DFT results

| crystal | space group | case | method | remark | result |
|---|---|---|---|---|---|
| MgP₂ | #96 | electron carriers | HSE06+SOC | - | Seebeck coefficient at 300 K and a carrier concentration of 1e+18 cm⁻³ -527 μV K⁻¹; Seebeck coefficient at 300 K and a carrier concentration of 1e+19 cm⁻³ -329 μV K⁻¹; Seebeck coefficient at 300 K and a carrier concentration of 1e+20 cm⁻³ -141 μV K⁻¹; Seebeck coefficient at 300 K and a carrier concentration of 1e+21 cm⁻³ -37 μV K⁻¹ |
| Sr₂CaTe₃ | #164 | electron carriers | HSE06+SOC | - | Seebeck coefficient at 300 K and a carrier concentration of 1e+18 cm⁻³ -477 μV K⁻¹; Seebeck coefficient at 300 K and a carrier concentration of 1e+19 cm⁻³ -282 μV K⁻¹; Seebeck coefficient at 300 K and a carrier concentration of 1e+20 cm⁻³ -111 μV K⁻¹; Seebeck coefficient at 300 K and a carrier concentration of 1e+21 cm⁻³ -28 μV K⁻¹ |
| SrAl12O19 | P63/mmc | holes | r²SCAN+SOC | - | Seebeck coefficient at 300 K and a carrier concentration of 1e+18 cm⁻³ 568 μV K⁻¹; Seebeck coefficient at 300 K and a carrier concentration of 1e+19 cm⁻³ 370 μV K⁻¹; Seebeck coefficient at 300 K and a carrier concentration of 1e+20 cm⁻³ 172 μV K⁻¹; Seebeck coefficient at 300 K and a carrier concentration of 1e+21 cm⁻³ 12 μV K⁻¹ |
| Bi3SeS3 | P21/m | holes | r²SCAN+SOC | The undoped crystal's own electrons and holes change the coefficient by 10 μV/K or more up to 10²¹ per cm³ at 300 K, up to 10²¹ at 600 K and up to 10²¹ at 900 K, and the second set's often at heavier doping and lower temperature too. Those values, of which some even have their sign reversed, hang on the overlap, and on giving electrons and holes the same relaxation time. r2SCAN can close a real gap. HSE06 gives these bands no gap | Seebeck coefficient at 300 K and a carrier concentration of 1e+18 cm⁻³ -2 μV K⁻¹; Seebeck coefficient at 300 K and a carrier concentration of 1e+19 cm⁻³ -2 μV K⁻¹ |
| antiperovskite Sc₃PbB | - | electron carriers | HSE06+SOC | - | Seebeck coefficient at 300 K and a carrier concentration of 1e+18 cm⁻³ 15 μV K⁻¹; Seebeck coefficient at 300 K and a carrier concentration of 1e+19 cm⁻³ 14 μV K⁻¹; Seebeck coefficient at 300 K and a carrier concentration of 1e+20 cm⁻³ 5 μV K⁻¹; Seebeck coefficient at 300 K and a carrier concentration of 1e+21 cm⁻³ -27 μV K⁻¹ |
| Y₄Si₂O₇S₃ | #141 | electron carriers | HSE06 | - | Seebeck coefficient at 300 K and a carrier concentration of 1e+21 cm⁻³ -16 μV K⁻¹ |
| ZnHfN2 | I41/amd | electrons | HSE06+SOC | - | Seebeck coefficient at 300 K and a carrier concentration of 1e+18 cm⁻³ -401 μV K⁻¹; Seebeck coefficient at 300 K and a carrier concentration of 1e+19 cm⁻³ -212 μV K⁻¹; Seebeck coefficient at 300 K and a carrier concentration of 1e+20 cm⁻³ -79 μV K⁻¹ |
| Ag3VSe3S | R3m | electrons | HSE06+SOC | The electrons are so heavy that they may hop rather than move in bands, which the calculation assumes | Seebeck coefficient at 300 K and a carrier concentration of 1e+18 cm⁻³ -777 μV K⁻¹; Seebeck coefficient at 300 K and a carrier concentration of 1e+19 cm⁻³ -578 μV K⁻¹; Seebeck coefficient at 300 K and a carrier concentration of 1e+20 cm⁻³ -382 μV K⁻¹; Seebeck coefficient at 300 K and a carrier concentration of 1e+21 cm⁻³ -195 μV K⁻¹ |
| Ca2Si5N8 | Cc | electrons | r²SCAN+SOC | - | Seebeck coefficient at 300 K and a carrier concentration of 1e+21 cm⁻³ -17 μV K⁻¹ |
| Bi₃ScS₆ | #11 | electron carriers | HSE06+SOC | - | Seebeck coefficient at 300 K and a carrier concentration of 1e+21 cm⁻³ -12 μV K⁻¹ |
| Y₂Se₂S | #63 | p-type transport | r²SCAN+SOC | The undoped crystal's own electrons and holes change the coefficient by 10 μV/K or more up to 10¹⁸ per cm³ at 900 K, and the second set's often at heavier doping and lower temperature too. Those values hang on the gap, and on giving electrons and holes the same relaxation time. r2SCAN usually makes a gap too narrow. HSE06 gives these bands a gap of 1.27 eV | Seebeck coefficient at 300 K and a carrier concentration of 1e+21 cm⁻³ 25 μV K⁻¹ |
| FeAl₃ | #136 | electron carriers | HSE06+SOC | - | Seebeck coefficient at 300 K and a carrier concentration of 1e+18 cm⁻³ -534 μV K⁻¹; Seebeck coefficient at 300 K and a carrier concentration of 1e+19 cm⁻³ -337 μV K⁻¹; Seebeck coefficient at 300 K and a carrier concentration of 1e+20 cm⁻³ -159 μV K⁻¹; Seebeck coefficient at 300 K and a carrier concentration of 1e+21 cm⁻³ -57 μV K⁻¹ |
| 33R-SiC | R3m | electrons | r²SCAN+SOC | - | Seebeck coefficient at 300 K and a carrier concentration of 1e+18 cm⁻³ -511 μV K⁻¹; Seebeck coefficient at 300 K and a carrier concentration of 1e+19 cm⁻³ -315 μV K⁻¹; Seebeck coefficient at 300 K and a carrier concentration of 1e+20 cm⁻³ -137 μV K⁻¹ |
| paraelectric SrBi₂Ta₂O₉ | #139 | p-type transport | HSE06+SOC | - | Seebeck coefficient at 300 K and a carrier concentration of 1e+18 cm⁻³ 732 μV K⁻¹; Seebeck coefficient at 300 K and a carrier concentration of 1e+19 cm⁻³ 534 μV K⁻¹; Seebeck coefficient at 300 K and a carrier concentration of 1e+20 cm⁻³ 337 μV K⁻¹; Seebeck coefficient at 300 K and a carrier concentration of 1e+21 cm⁻³ 150 μV K⁻¹ |
| ferroselite (FeSe₂) | - | electron carriers | HSE06+SOC | - | Seebeck coefficient at 300 K and a carrier concentration of 1e+18 cm⁻³ -491 μV K⁻¹; Seebeck coefficient at 300 K and a carrier concentration of 1e+19 cm⁻³ -296 μV K⁻¹; Seebeck coefficient at 300 K and a carrier concentration of 1e+20 cm⁻³ -123 μV K⁻¹; Seebeck coefficient at 300 K and a carrier concentration of 1e+21 cm⁻³ -54 μV K⁻¹ |
| Ag₂SeO₃ | #14 | electron carriers | r²SCAN+SOC | - | Seebeck coefficient at 300 K and a carrier concentration of 1e+21 cm⁻³ -28 μV K⁻¹ |
| SrInF5 | C2/c | holes | HSE06+SOC | - | Seebeck coefficient at 300 K and a carrier concentration of 1e+18 cm⁻³ 718 μV K⁻¹; Seebeck coefficient at 300 K and a carrier concentration of 1e+19 cm⁻³ 520 μV K⁻¹; Seebeck coefficient at 300 K and a carrier concentration of 1e+20 cm⁻³ 321 μV K⁻¹; Seebeck coefficient at 300 K and a carrier concentration of 1e+21 cm⁻³ 122 μV K⁻¹ |
| CdS | #186 | p-type transport | HSE06+SOC | - | Seebeck coefficient at 300 K and a carrier concentration of 1e+18 cm⁻³ 558 μV K⁻¹; Seebeck coefficient at 300 K and a carrier concentration of 1e+19 cm⁻³ 362 μV K⁻¹; Seebeck coefficient at 300 K and a carrier concentration of 1e+20 cm⁻³ 182 μV K⁻¹; Seebeck coefficient at 300 K and a carrier concentration of 1e+21 cm⁻³ 63 μV K⁻¹ |
| BaCu2O4 | I41/a | holes | HSE06+SOC | - | Seebeck coefficient at 300 K and a carrier concentration of 1e+18 cm⁻³ 755 μV K⁻¹; Seebeck coefficient at 300 K and a carrier concentration of 1e+19 cm⁻³ 556 μV K⁻¹; Seebeck coefficient at 300 K and a carrier concentration of 1e+20 cm⁻³ 359 μV K⁻¹; Seebeck coefficient at 300 K and a carrier concentration of 1e+21 cm⁻³ 166 μV K⁻¹ |
| Sr₂AlSiP | #11 | p-type transport | r²SCAN+SOC | The undoped crystal's own electrons and holes change the coefficient by 10 μV/K or more up to 10¹⁸ per cm³ at 600 K and up to 10¹⁹ at 900 K, and the second set's often at heavier doping and lower temperature too. Those values hang on the gap, and on giving electrons and holes the same relaxation time. r2SCAN usually makes a gap too narrow. HSE06 gives these bands a gap of 0.73 eV | Seebeck coefficient at 300 K and a carrier concentration of 1e+21 cm⁻³ 8 μV K⁻¹ |
| La₂Ti₄O₁₁ | #15 | electron carriers | r²SCAN+SOC | The electrons are so heavy that they may hop rather than move in bands, which the calculation assumes | Seebeck coefficient at 300 K and a carrier concentration of 1e+21 cm⁻³ -166 μV K⁻¹ |
| CaBi₂O₅ | #63 | p-type transport | HSE06+SOC | - | Seebeck coefficient at 300 K and a carrier concentration of 1e+18 cm⁻³ -1 μV K⁻¹; Seebeck coefficient at 300 K and a carrier concentration of 1e+20 cm⁻³ -2 μV K⁻¹; Seebeck coefficient at 300 K and a carrier concentration of 1e+21 cm⁻³ -3 μV K⁻¹ |
| ordered Sn₀.₅Ge₀.₅Te | #62 | p-type transport | r²SCAN+SOC | The undoped crystal's own electrons and holes change the coefficient by 10 μV/K or more up to 10¹⁸ per cm³ at 300 K, up to 10¹⁹ at 600 K and up to 10²⁰ at 900 K, and the second set's often at heavier doping and lower temperature too. Those values, of which some even have their sign reversed, hang on the gap, and on giving electrons and holes the same relaxation time. r2SCAN usually makes a gap too narrow. HSE06 gives these bands a gap of 0.47 eV | Seebeck coefficient at 300 K and a carrier concentration of 1e+18 cm⁻³ 442 μV K⁻¹; Seebeck coefficient at 300 K and a carrier concentration of 1e+19 cm⁻³ 319 μV K⁻¹; Seebeck coefficient at 300 K and a carrier concentration of 1e+20 cm⁻³ 135 μV K⁻¹; Seebeck coefficient at 300 K and a carrier concentration of 1e+21 cm⁻³ 40 μV K⁻¹ |
| Cu₃VSe₄ | #215 | electron carriers | HSE06+SOC | - | Seebeck coefficient at 300 K and a carrier concentration of 1e+18 cm⁻³ -681 μV K⁻¹; Seebeck coefficient at 300 K and a carrier concentration of 1e+19 cm⁻³ -483 μV K⁻¹; Seebeck coefficient at 300 K and a carrier concentration of 1e+20 cm⁻³ -288 μV K⁻¹; Seebeck coefficient at 300 K and a carrier concentration of 1e+21 cm⁻³ -123 μV K⁻¹ |
| TaPtS₅ | #63 | electron carriers | r²SCAN+SOC | The undoped crystal's own electrons and holes change the coefficient by 10 μV/K or more up to 10²⁰ per cm³ at 300 K, up to 10²⁰ at 600 K and up to 10²¹ at 900 K, and the second set's often at heavier doping and lower temperature too. Those values, of which some even have their sign reversed, hang on the overlap, and on giving electrons and holes the same relaxation time. r2SCAN can close a real gap. HSE06 gives these bands no gap | Seebeck coefficient at 300 K and a carrier concentration of 1e+20 cm⁻³ 4 μV K⁻¹ |
| Ba₂Ca₂P₂O | #139 | p-type transport | r²SCAN+SOC | The undoped crystal's own electrons and holes change the coefficient by 10 μV/K or more up to 10¹⁸ per cm³ at 900 K, and the second set's often at heavier doping and lower temperature too. Those values hang on the gap, and on giving electrons and holes the same relaxation time. r2SCAN usually makes a gap too narrow. HSE06 gives these bands a gap of 1.09 eV | Seebeck coefficient at 300 K and a carrier concentration of 1e+21 cm⁻³ 27 μV K⁻¹ |
| WNiP₂ | #194 | p-type transport | r²SCAN+SOC | The undoped crystal's own electrons and holes change the coefficient by 10 μV/K or more up to 10²¹ per cm³ at 300 K, up to 10²¹ at 600 K and up to 10²¹ at 900 K, and the second set's often at heavier doping and lower temperature too. Those values, of which some even have their sign reversed, hang on the overlap, and on giving electrons and holes the same relaxation time. r2SCAN can close a real gap. HSE06 gives these bands no gap | Seebeck coefficient at 300 K and a carrier concentration of 1e+21 cm⁻³ -3 μV K⁻¹ |
| Li2B2Se5 | C2/c | electrons | r²SCAN+SOC | - | Seebeck coefficient at 300 K and a carrier concentration of 1e+21 cm⁻³ -35 μV K⁻¹ |
| CuRhSnS₄ | #74 | p-type transport | HSE06+SOC | - | Seebeck coefficient at 300 K and a carrier concentration of 1e+18 cm⁻³ 603 μV K⁻¹; Seebeck coefficient at 300 K and a carrier concentration of 1e+19 cm⁻³ 406 μV K⁻¹; Seebeck coefficient at 300 K and a carrier concentration of 1e+20 cm⁻³ 220 μV K⁻¹; Seebeck coefficient at 300 K and a carrier concentration of 1e+21 cm⁻³ 96 μV K⁻¹ |
| HgZn3O4 | Pmn21 | holes | HSE06+SOC | - | Seebeck coefficient at 300 K and a carrier concentration of 1e+18 cm⁻³ 570 μV K⁻¹; Seebeck coefficient at 300 K and a carrier concentration of 1e+19 cm⁻³ 374 μV K⁻¹; Seebeck coefficient at 300 K and a carrier concentration of 1e+20 cm⁻³ 202 μV K⁻¹; Seebeck coefficient at 300 K and a carrier concentration of 1e+21 cm⁻³ 88 μV K⁻¹ |
| Ca₃Al₂Ge₂ | #71 | p-type transport | HSE06+SOC | - | Seebeck coefficient at 300 K and a carrier concentration of 1e+18 cm⁻³ -1 μV K⁻¹; Seebeck coefficient at 300 K and a carrier concentration of 1e+19 cm⁻³ -1 μV K⁻¹ |
| ε-Bi2O3 | Pccn | electrons | HSE06+SOC | - | Seebeck coefficient at 300 K and a carrier concentration of 1e+21 cm⁻³ -35 μV K⁻¹ |